First-principles data

ZnO:In (P6_3mc, N_In = 5.9×10²⁰ cm⁻³, substitutional on 1.39% of the Zn sublattice), regularly spaced neutral dopants, constrained to the pristine r2SCAN cell, no SO coupling; LAK on r²SCAN geometries (remark: the same calculation in HSE06 missed its lab check); calculated change in the band gap (undoped host with as many electrons in jellium) -0.004 eV; rise of the absorption edge (undoped host with as many electrons in jellium) 0.920 eV; optical effective mass (undoped host with as many electrons in jellium) 0.398 m_e; unscreened plasma energy (undoped host with as many electrons in jellium) 1.43 eV
Br-substituted ZnO (P63mc, O-site dopant fraction 2.78%, dopant concentration 1.2×10²¹ cm⁻³), regularly spaced neutral dopants, constrained to the pristine r2SCAN cell, no SO coupling; r2SCAN (remark: the same calculation in HSE06 missed its lab check); calculated change in the band gap (undoped host with as many electrons in jellium) -0.025 eV; rise of the absorption edge (undoped host with as many electrons in jellium) 1.335 eV; optical effective mass (undoped host with as many electrons in jellium) 0.469 m_e; unscreened plasma energy (undoped host with as many electrons in jellium) 1.86 eV
SnO2 (P42/mnm) with F on 1.04% of the O sites (5.7×10²⁰ cm⁻³), periodic array of neutral dopants, at the undoped r2SCAN lattice, no spin-orbit coupling; LAK on r²SCAN geometries (remark: the same calculation in HSE06 missed its lab check); calculated change in the band gap (undoped host with as many electrons in jellium) -0.001 eV; rise of the absorption edge (undoped host with as many electrons in jellium) 0.991 eV; optical effective mass (undoped host with as many electrons in jellium) 0.350 m_e; unscreened plasma energy (undoped host with as many electrons in jellium) 1.50 eV
Ge (Fd-3m) with Al on 0.781% of the Ge sites (3.4×10²⁰ cm⁻³), periodic array of neutral dopants, at the undoped r2SCAN lattice, no spin-orbit coupling, conduction band edge taken at L; TASK on r²SCAN geometries (remark: the same calculation in HSE06 missed its lab check; the band edge that is followed isn't the host's outermost in this method); calculated change in the band gap (undoped host with as many holes in jellium) 0.004 eV
SiGe (F-43m) with Bi on 1.56% of the Ge sites (3.7×10²⁰ cm⁻³), ordered alloy, periodic array of neutral dopants, at the undoped r2SCAN lattice, no spin-orbit coupling; TASK on r²SCAN geometries (remark: the same calculation in HSE06 missed its lab check); calculated change in the band gap (undoped host with as many electrons in jellium) -0.013 eV; optical effective mass (undoped host with as many electrons in jellium) 0.322 m_e; unscreened plasma energy (undoped host with as many electrons in jellium) 1.25 eV
heavily doped Ge (Fd-3m) with Ga substituting for 1.85% of the host atoms (8.1×10²⁰ cm⁻³), periodic arrangement of neutral dopant atoms, undoped bulk r2SCAN cell dimensions, without spin-orbit coupling, E_CBM evaluated at L; TASK on r²SCAN geometries (remark: the same calculation in HSE06 missed its lab check; the band edge that is followed isn't the host's outermost in this method); calculated change in the band gap (undoped host with as many holes in jellium) 0.010 eV
bulk SiGe (F-43m) in which 3.7% of the silicon sites are occupied by gallium (impurity density 8.7×10²⁰ cm⁻³), periodically doped ordered alloy, neutral impurities, r2SCAN cell parameters from before doping, excluding SOC; r2SCAN (remark: the same calculation in HSE06 missed its lab check); calculated change in the band gap (undoped host with as many holes in jellium) 0.019 eV; optical effective mass (undoped host with as many holes in jellium) 0.326 m_e; unscreened plasma energy (undoped host with as many holes in jellium) 1.92 eV
antimony-doped SnO2 (P42/mnm) with [Sb_Sn] = 8.6×10²⁰ cm⁻³ (3.12% of that sublattice), regularly spaced neutral dopants, constrained to the pristine r2SCAN cell, no SO coupling; TASK on r²SCAN geometries (remark: the same calculation in HSE06 missed its lab check); calculated change in the band gap (undoped host with as many electrons in jellium) -0.013 eV; rise of the absorption edge (undoped host with as many electrons in jellium) 1.193 eV; optical effective mass (undoped host with as many electrons in jellium) 0.387 m_e; unscreened plasma energy (undoped host with as many electrons in jellium) 1.75 eV
InGaZnO4 (space group R3m) doped with 1.4×10²¹ cm⁻³ Zr on 11.1% of the Zn sites, Ga/Zn layer-ordered crystal, periodic neutral dopants, pristine r2SCAN cell, no SOC; HSE06 on r²SCAN geometries (remark: this method missed its lab check); calculated change in the band gap (undoped host with as many electrons in jellium) -0.200 eV; rise of the absorption edge (undoped host with as many electrons in jellium) 1.808 eV; optical effective mass (undoped host with as many electrons in jellium) 0.593 m_e; unscreened plasma energy (undoped host with as many electrons in jellium) 2.52 eV
2H-stacked WSe2 (P63/mmc) in which tantalum substitutes for 2% of the tungsten atoms (impurity density 3.2×10²⁰ cm⁻³), non-SOC calculation, bulk layered phase, ordered array of charge-neutral dopants, undoped lattice constants from r2SCAN+rVV10; LAK on r²SCAN+rVV10 geometries (remark: the same calculation in HSE06 missed its lab check); calculated change in the band gap (undoped host with as many holes in jellium) 0.001 eV
Si-doped In2O3 (Ia-3, 9.5×10²⁰ cm⁻³, 3.12% of In sites substituted), periodically repeated neutral dopants, site with 6 O neighbors and point symmetry -3, r2SCAN lattice constants of the pristine host, no SOC; HSE06 on r²SCAN geometries (remark: this method missed its lab check; another form is close in energy, and other methods may prefer it); calculated change in the band gap (undoped host with as many electrons in jellium) -0.108 eV; rise of the absorption edge (undoped host with as many electrons in jellium) 1.134 eV; optical effective mass (undoped host with as many electrons in jellium) 0.368 m_e; unscreened plasma energy (undoped host with as many electrons in jellium) 1.89 eV
bulk InP (F-43m) in which 3.7% of the phosphorus sites are occupied by carbon (impurity density 7.3×10²⁰ cm⁻³), neutral dopants in a periodic supercell, lattice constants fixed at the undoped r2SCAN+rVV10 values, without SOC; TASK on r²SCAN geometries (remark: the same calculation in HSE06 missed its lab check); calculated change in the band gap (undoped host with as many holes in jellium) 0.017 eV; rise of the absorption edge (undoped host with as many holes in jellium) 0.385 eV; optical effective mass (undoped host with as many holes in jellium) 0.503 m_e; unscreened plasma energy (undoped host with as many holes in jellium) 1.41 eV
GaN (P63mc) with Sn on 1.39% of the Ga sites (6.1×10²⁰ cm⁻³), periodic array of neutral dopants, at the undoped r2SCAN lattice, no spin-orbit coupling; TASK on r²SCAN geometries (remark: the same calculation in HSE06 missed its lab check); calculated change in the band gap (undoped host with as many electrons in jellium) -0.024 eV; rise of the absorption edge (undoped host with as many electrons in jellium) 1.050 eV; optical effective mass (undoped host with as many electrons in jellium) 0.362 m_e; unscreened plasma energy (undoped host with as many electrons in jellium) 1.53 eV
SiGe (F-43m) with B on 3.7% of the Si sites (8.7×10²⁰ cm⁻³), ordered alloy, periodic array of neutral dopants, at the undoped r2SCAN lattice, no spin-orbit coupling; r2SCAN (remark: the same calculation in HSE06 missed its lab check); calculated change in the band gap (undoped host with as many holes in jellium) 0.019 eV; optical effective mass (undoped host with as many holes in jellium) 0.326 m_e; unscreened plasma energy (undoped host with as many holes in jellium) 1.92 eV
Fd-3m silicon host with bismuth impurities at 3.12% occupancy of the Si site (1.5×10²¹ cm⁻³), regularly spaced neutral dopants, constrained to the pristine r2SCAN cell, no SO coupling; HSE06 on r²SCAN geometries (remark: this method missed its lab check); calculated change in the band gap (undoped host with as many electrons in jellium) -0.055 eV; optical effective mass (undoped host with as many electrons in jellium) 0.353 m_e; unscreened plasma energy (undoped host with as many electrons in jellium) 2.46 eV
Si3Ge (P-4m2) with As on 12.5% of the Ge sites (1.5×10²¹ cm⁻³), ordered alloy, periodic array of neutral dopants, at the undoped r2SCAN lattice, no spin-orbit coupling; LAK on r²SCAN geometries (remark: the same calculation in HSE06 missed its lab check); calculated change in the band gap (undoped host with as many electrons in jellium) 0.001 eV
bulk GaAs (F-43m) in which 3.12% of the arsenic sites are occupied by selenium (impurity density 6.9×10²⁰ cm⁻³), regularly spaced neutral dopants, constrained to the pristine r2SCAN cell, no SO coupling; r2SCAN (remark: the same calculation in HSE06 missed its lab check); calculated change in the band gap (undoped host with as many electrons in jellium) -0.004 eV
Si (Fd-3m) with Tl on 1.56% of the Si sites (7.7×10²⁰ cm⁻³), periodic array of neutral dopants, at the undoped r2SCAN lattice, no spin-orbit coupling; r2SCAN (remark: the same calculation in HSE06 missed its lab check); calculated change in the band gap (undoped host with as many holes in jellium) 0.016 eV; optical effective mass (undoped host with as many holes in jellium) 0.366 m_e; unscreened plasma energy (undoped host with as many holes in jellium) 1.71 eV
Si3Ge (P-4m2) with Al on 2.08% of the Si sites (7.5×10²⁰ cm⁻³), ordered alloy, periodic array of neutral dopants, site beside 2 Si and 2 Ge, at the undoped r2SCAN lattice, site symmetry mm2, no spin-orbit coupling; LAK on r²SCAN geometries (remark: the same calculation in HSE06 missed its lab check; another form is close in energy, and other methods may prefer it); calculated change in the band gap (undoped host with as many holes in jellium) 0.015 eV; optical effective mass (undoped host with as many holes in jellium) 0.360 m_e; unscreened plasma energy (undoped host with as many holes in jellium) 1.70 eV
ZnO (P63mc) with In on 2.78% of the Zn sites (1.2×10²¹ cm⁻³), periodic array of neutral dopants, at the undoped r2SCAN lattice, no spin-orbit coupling; HSE06 on r²SCAN geometries (remark: this method missed its lab check); calculated change in the band gap (undoped host with as many electrons in jellium) -0.136 eV; rise of the absorption edge (undoped host with as many electrons in jellium) 1.223 eV; optical effective mass (undoped host with as many electrons in jellium) 0.437 m_e; unscreened plasma energy (undoped host with as many electrons in jellium) 1.93 eV
ZnO (P63mc) with La on 2.78% of the Zn sites (1.2×10²¹ cm⁻³), periodic array of neutral dopants, at the undoped r2SCAN lattice, no spin-orbit coupling; HSE06 on r²SCAN geometries (remark: this method missed its lab check); calculated change in the band gap (undoped host with as many electrons in jellium) -0.136 eV; rise of the absorption edge (undoped host with as many electrons in jellium) 1.223 eV; optical effective mass (undoped host with as many electrons in jellium) 0.437 m_e; unscreened plasma energy (undoped host with as many electrons in jellium) 1.93 eV
bulk InAs (F-43m) in which 3.7% of the indium sites are occupied by zinc (impurity density 6.6×10²⁰ cm⁻³), neutral dopants in a periodic supercell, lattice constants fixed at the undoped r2SCAN+rVV10 values, without SOC; r2SCAN (remark: the same calculation in HSE06 missed its lab check); calculated change in the band gap (undoped host with as many holes in jellium) 0.012 eV; rise of the absorption edge (undoped host with as many holes in jellium) 0.442 eV; optical effective mass (undoped host with as many holes in jellium) 0.482 m_e; unscreened plasma energy (undoped host with as many holes in jellium) 1.37 eV
heavily doped Si (Fd-3m) with As substituting for 0.781% of the host atoms (3.9×10²⁰ cm⁻³), regularly spaced neutral dopants, constrained to the pristine r2SCAN cell, no SO coupling; LAK on r²SCAN geometries (remark: the same calculation in HSE06 missed its lab check); calculated change in the band gap (undoped host with as many electrons in jellium) -0.002 eV; optical effective mass (undoped host with as many electrons in jellium) 0.341 m_e; unscreened plasma energy (undoped host with as many electrons in jellium) 1.25 eV
Si3Ge in the P-4m2 structure with 2.08% substitution of Si by As (7.5×10²⁰ cm⁻³), ordered alloy, periodic array of neutral dopants, site beside 2 Si and 2 Ge, at the undoped r2SCAN lattice, site symmetry mm2, no spin-orbit coupling; TASK on r²SCAN geometries (remark: the same calculation in HSE06 missed its lab check; another form is close in energy, and other methods may prefer it); calculated change in the band gap (undoped host with as many electrons in jellium) -0.025 eV
bulk SiGe (F-43m) in which 3.12% of the silicon sites are occupied by boron (impurity density 7.3×10²⁰ cm⁻³), periodically doped ordered alloy, neutral impurities, r2SCAN cell parameters from before doping, excluding SOC; TASK on r²SCAN geometries (remark: the same calculation in HSE06 missed its lab check); calculated change in the band gap (undoped host with as many holes in jellium) 0.018 eV; optical effective mass (undoped host with as many holes in jellium) 0.294 m_e; unscreened plasma energy (undoped host with as many holes in jellium) 1.85 eV
bulk InAs (F-43m) in which 3.7% of the arsenic sites are occupied by silicon (impurity density 6.6×10²⁰ cm⁻³), neutral dopants in a periodic supercell, lattice constants fixed at the undoped r2SCAN+rVV10 values, without SOC; TASK on r²SCAN geometries (remark: the same calculation in HSE06 missed its lab check); calculated change in the band gap (undoped host with as many holes in jellium) 0.014 eV; rise of the absorption edge (undoped host with as many holes in jellium) 0.416 eV; optical effective mass (undoped host with as many holes in jellium) 0.467 m_e; unscreened plasma energy (undoped host with as many holes in jellium) 1.39 eV
Si-doped InP (F-43m, 6.25% of P sites substituted, 1.2×10²¹ cm⁻³), neutral dopants in a periodic supercell, lattice constants fixed at the undoped r2SCAN+rVV10 values, without SOC; LAK on r²SCAN geometries (remark: the same calculation in HSE06 missed its lab check); calculated change in the band gap (undoped host with as many holes in jellium) 0.018 eV; rise of the absorption edge (undoped host with as many holes in jellium) 0.477 eV; optical effective mass (undoped host with as many holes in jellium) 0.581 m_e; unscreened plasma energy (undoped host with as many holes in jellium) 1.71 eV
β-Ga2O3 (C2/m) with Br on 5.56% of the O sites (3.2×10²¹ cm⁻³), periodic array of neutral dopants, site beside 3 Ga (1 of them tetrahedral), at the undoped r2SCAN lattice, no spin-orbit coupling; HSE06 on r²SCAN geometries (remark: this method missed its lab check; forms that distort the whole host were lower); calculated change in the band gap (undoped host with as many electrons in jellium) -0.297 eV; rise of the absorption edge (undoped host with as many electrons in jellium) 1.768 eV; optical effective mass (undoped host with as many electrons in jellium) 0.539 m_e; unscreened plasma energy (undoped host with as many electrons in jellium) 2.85 eV
bulk GaAs (F-43m) in which 3.7% of the arsenic sites are occupied by sulfur (impurity density 8.1×10²⁰ cm⁻³), regularly spaced neutral dopants, constrained to the pristine r2SCAN cell, no SO coupling; LAK on r²SCAN geometries (remark: the same calculation in HSE06 missed its lab check); calculated change in the band gap (undoped host with as many electrons in jellium) -0.008 eV
bulk SiGe (F-43m) in which 1.56% of the germanium sites are occupied by thallium (impurity density 3.7×10²⁰ cm⁻³), periodically doped ordered alloy, neutral impurities, r2SCAN cell parameters from before doping, excluding SOC; TASK on r²SCAN geometries (remark: the same calculation in HSE06 missed its lab check); calculated change in the band gap (undoped host with as many holes in jellium) 0.009 eV; optical effective mass (undoped host with as many holes in jellium) 0.273 m_e; unscreened plasma energy (undoped host with as many holes in jellium) 1.36 eV
aluminum-doped 4H-SiC (P6_3mc) containing 1.3×10²¹ cm⁻³ of substitutional Al_Si (2.78% of that sublattice), dopants: neutral and periodic, site: hexagonal, neighbors: 4 C, lattice: undoped r2SCAN, site symmetry: 3m, SOC: off; HSE06 on r²SCAN geometries (remark: this method missed its lab check; another form is close in energy, and other methods may prefer it); calculated change in the band gap (undoped host with as many holes in jellium) -0.039 eV; optical effective mass (undoped host with as many holes in jellium) 0.962 m_e; unscreened plasma energy (undoped host with as many holes in jellium) 1.39 eV
I-substituted ZnO (P63mc, O-site dopant fraction 6.25%, dopant concentration 2.6×10²¹ cm⁻³), regularly spaced neutral dopants, constrained to the pristine r2SCAN cell, no SO coupling; HSE06 on r²SCAN geometries (remark: this method missed its lab check); calculated change in the band gap (undoped host with as many electrons in jellium) -0.273 eV; rise of the absorption edge (undoped host with as many electrons in jellium) 1.819 eV; optical effective mass (undoped host with as many electrons in jellium) 0.531 m_e; unscreened plasma energy (undoped host with as many electrons in jellium) 2.62 eV